{"compound": "Hg3Bi2P4", "space_group": "Cm, #8", "method": "r2SCAN+rVV10", "net magnetic moment μ [μB/atom]": 0.00}
{"compound": "GaCl2F", "space_group": "Immm, #71", "method": "r2SCAN+rVV10", "net magnetic moment μ [μB/atom]": 0.00}